Calculated properties

Calculations on an As(0001) contact to 1L-SnS2 with r²SCAN+rVV10 yield a unrelaxed work of separation of 0.336 J/m², a spacing of 2.911 Å, a work function of the contact of 4.252 eV and a change of vacuum level on adding the sheet of 0.880 eV.
Calculations on the a-Ca0.8Hf0.2O1.2/GaN interface with r²SCAN with hybrid band edges (remark: a learned potential made the glass) yield a hole barrier of 0.716 eV.
With r²SCAN+rVV10, we obtain for Fddd RuAl2(101) on I41/amd TiO2(101) a work of separation of 1.30 J/m², a shortest distance across of 1.81 Å and an interface dipole of -0.48 eV.
With r²SCAN+rVV10, we obtain for the Hf5Al3N(10-10) [P63/mcm]/BaTiO3(11-20) [R3m] interface a shortest distance across of 1.88 Å and an interface dipole of 1.11 eV.
Calculations on a SrPd2(110) [Fd-3m] contact to AlGaAs2(112) [P-4m2] [zincblende (110)] with r²SCAN+rVV10 with HSE06 band edges (remark: this method failed a lab check: a barrier's change between two metals on one substrate) yield an electron barrier of 1.11 eV and a hole barrier of 0.64 eV.
Calculations on the Ni3Ge(111) [Pm-3m]/Sr3V2O8(0001) [R-3m] interface with r²SCAN+rVV10 yield a shortest distance across of 1.91 Å and an interface dipole of 2.68 eV.
With r²SCAN+rVV10 with HSE06 band edges, we obtain for a TiS2(0001) [P-3m1]/MgTe(10-10) [P63mc] stack a valence offset (film less substrate) of 0.40 eV and a conduction offset (film less substrate) of -2.10 eV.
With r²SCAN+rVV10, we obtain for C2/m NbAs2(20-1) on Fm-3m MgO(100) a shortest distance across of 3.09 Å and an interface dipole of 0.83 eV.
Calculations on the NiB(010) [Cmcm]/NbN(100) [Fm-3m] interface with r²SCAN+rVV10 yield a work of separation of 2.08 J/m², a shortest distance across of 2.02 Å and a contact potential of 1.89 eV.
With r²SCAN+rVV10 with HSE06 band edges, we obtain for a LaCu2(0001) [P6/mmm] contact to Li3N(10-10) [P6/mmm] (remark: this method failed a lab check: a barrier's change between two metals on one substrate) an electron barrier of 1.07 eV and a hole barrier of 0.94 eV.
With r2SCAN meta-GGA, we obtain for crystalline NbC on amorphous HfO2 with 4.5 O/nm² between them (remark: a learned potential made the glass; this method failed its lab check) an effective work function of 3.853 eV.
Calculations on TiRh3 in contact with SiGe(110) with r²SCAN with HSE06 band edges (remark: this method failed its lab check) yield an electron barrier of 0.71 eV and a hole barrier of 0.32 eV.